According to r2SCAN+rVV10//rev-vdW-DF2, solid Ta(tBu-amd)2(NtBu)F (molecular crystal, P21/c, Z = 4 (primitive cell), ordered model of the disordered structure) (remark: the same calculation in rev-vdW-DF2 missed its lab check on differences between like compounds) has a static sublimation energy (no vibrations) of 147.7 kJ/mol and a sublimation enthalpy at 298 K (estimated as the static energy minus 2RT) of 142.7 kJ/mol. At the rev-vdW-DF2 level, Se_ad on free-standing ML GaSe (remark: the same atoms are lower as another defect; such values missed their lab check) shows a transition level above valence band (+1/0) of -0.06 eV, a transition level below conduction band (+1/0) of 1.92 eV, a transition level relative to the vacuum level (+1/0) of -6.07 eV, a transition level above valence band (0/-1) of 2.27 eV, a transition level below conduction band (0/-1) of -0.41 eV and a transition level relative to the vacuum level (0/-1) of -3.74 eV. According to rev-vdW-DF2, the band of the Si-O stretch of O bonded to Hf and Si (mixed with the symmetric Hf-O stretch of O bonded to Hf and Si; the higher in wavenumber of 2 such; one mode per cell) at the reacting site after the step O-H* + O-HfCl3* → (O)2HfCl2* + HCl (earlier: HfCl4 binds at O-H and loses Cl as HCl) on SiO₂ (amorphous, surface OH: 4.1 nm⁻²) (cell area 1.5 nm²) (remark: one small patch, and a learned potential made the glass; the product may have lower forms) has a mean length of the stretching bonds of 1.631 Å. At the r²SCAN level, an In atom (bonded to 6 O; 3.54 Å from the defect) at interstitial H (charge -1; as a hydroxyl; nearest metals Zn at 2.6 Å, In at 2.7 Å, In at 2.7 Å, In at 2.7 Å and In at 2.9 Å) in amorphous InGaZnO4 (cooled at 270 K/ps) (remark: such values missed their lab check, which had only other elements; a learned potential made the glass; it may ionize in a larger cell; metals trap two of the electrons, and in HSE06 such forms are almost never as stable as charge +1) shows a quadrupole coupling C_Q of ¹¹⁵In of -97 MHz and a field-gradient asymmetry η of 0.34. At the LAK + Landauer transport level, the Σ3 (112) symmetric tilt grain boundary about the [11̄0] axis in CsCl-type NiAl, with Ti substituting for Ni (boundary loaded with 4.98 solute atoms per nm²) (remark: the same calculation in r2SCAN missed its lab check on pure metals' clean boundaries; may not be converged) shows a specific resistance added to the clean boundary's of 1.09 fΩ m², a specific resistance of 1.40 fΩ m², a mean electron reflection probability of 59.4 % and a Landauer conductance per area of 0.4249 ×10¹⁵ S/m². According to a mean-field microkinetic model on rev-vdW-DF2 (worse than guessing on published processes), thermal ALD of CoSi₂ on Si-terminated CoSi₂(111) using Co₂(CO)₈ and then SiH₃Cl (doses: 10 Pa for 2 s then 100 Pa for 10 s, with 5 s purges) (remark: this model missed its lab check; growth from the precursor alone may be false; the model has no sink for the precursor's carbon, so any that stays limits growth; some by-products' volatility is assumed; no growth of CoSi2, with solid SiC favoured; that may be false, as this functional puts deposition too far uphill; not yet steady) has a net Co growth per cycle (100 °C) of 0.00 atoms/nm² and a net Si growth per cycle (100 °C) of 0.00 atoms/nm². At the r2SCAN+rVV10 level, a C atom (bonded to H, N and 2 C; one of 2 alike) of intact adsorbed SiH3(NiPr2) on bare Si(100), with buckled dimers (p(2×2)) (coverage 0.85 per nm²) (remark: at best metastable, as a reacted form is lower) shows a bond length C-H of 1.10 Å, a bond length C-N of 1.48 Å, a shortest bond length C-C of 1.52 Å, a longest bond length C-C of 1.53 Å and a height above the adsorbate-free surface's top heavy atom of 3.2 Å. At the r²SCAN level, polar orthorhombic (Pca21) HfO₂ with Si on 6.25% of the cation sites (biaxially strained (-1%) (111) film, single Hf₃₀Si₂O₆₄ SQS, coherent polarization reversal, O-crossing path through Pbcm (cation planes traversed)) (remark: the same calculation in r2SCAN+rVV10 missed its lab check; real films switch at far lower fields) shows an intrinsic coercive field from the path's steepest slope (forward) of 21.1 MV/cm and an intrinsic coercive field from the path's steepest slope (backward) of 19.3 MV/cm. At the optB88-vdW//rev-vdW-DF2 level, splitting of CHC(O)O* into co-products CO₂* and CH* on the (111) face of copper (remark: not checked against measurements) shows a reaction energy (each species adsorbed separately) of 0.00 eV. At the transition-state theory on optB88-vdW//r2SCAN+rVV10 level, the reaction O-H* + HfCp(NMe2)3 → O-Hf(C5H5)(NMe2)2* + HNMe2 (HfCp(NMe2)3 = (cyclopentadienyl)tris(dimethylamido)hafnium) at a full inhibitor layer of hexafluoroacetylacetone (enol) (bound by Hhfac + OH* → C5HO2F6* + H2O; 2.5 per nm²) on amorphous HfO2 with 6.7 OH per nm² (1.19 nm² cell, gas at 10 Pa) (remark: not checked against measurements; from a constrained structure, not a true saddle; one patch of a glass that a learned potential made; the final products' energy is unknown; with estimated vibrations) shows a log10 of the net rate per site in s⁻¹, ignoring competing reactions (150 °C) of -53.2, a log10 of the net rate per site in s⁻¹, ignoring competing reactions (250 °C) of -44.4 and a log10 of the net rate per site in s⁻¹, ignoring competing reactions (350 °C) of -38.4. At the HISS level, a Ge dangling bond backed by two Si and one Ge near the interface of SiO₂ on relaxed Si₀.₅Ge₀.₅(001) (0.9 Å into the Si0.5Ge0.5 from interface 1, Fermi level at the VBM of Si0.5Ge0.5, against H2 molecules) (remark: one site in one model; not checked against measurements) shows a formation energy from the H-passivated site (charge +1) of 1.39 eV, a formation energy from the H-passivated site (charge 0) of 1.07 eV and a formation energy from the H-passivated site (charge -1) of 1.67 eV. According to r2SCAN+rVV10, the reaction Si-O + HBr → Si-Br + H-O of one molecule with one Si-O bond in CH₂-bridged OSG (SiCOH) with CH₂ at 25% of the bridging sites (modeled as Si₃₂C₁₆O₄₈H₃₂) (scissile bond of 1.62 Å chosen to give a low-energy product, attacked Si center 4-fold coordinated by O, departing O 2-fold by Si with a bond angle of 131°) (remark: the glass is a bond-switching model) has a zero-point correction to the energy of the molecule beside the bond before it reacts (relative to the free gas and the empty glass) of 0.05 eV and a zero-point correction to the reaction energy (from the free gas and the empty glass) of 0.14 eV.